DFT results

ZnLa2TiO6 [R-3], neutral Zn-on-La antisite, 30-atom cell, from the pure elements
functional: MACE-MPA-0 (machine-learned potential)
formation enthalpy: 6.72 eV